Computed values

r2SCAN molecular dynamics predicts that the recoil ejection of H3O from the surface of initially bare monoclinic HfO2(-111), then modified (added HBr: 10.7 per nm²) (kick along the outward normal to the group H3O as a whole, which has no covalent bonds to the surface and whose O lies 1.57 Å below the highest atom, 1.31 nm² cell at 0 K, one trajectory after a recoil of 6.125 eV) has a force pulling the H3O back (at 50.57 fs) of 0.73 eV/Å, a force pulling the H3O back (at 58.52 fs) of 0.63 eV/Å, a force pulling the H3O back (at 68.17 fs) of 0.60 eV/Å and a force pulling the H3O back (at 76.78 fs) of 0.54 eV/Å.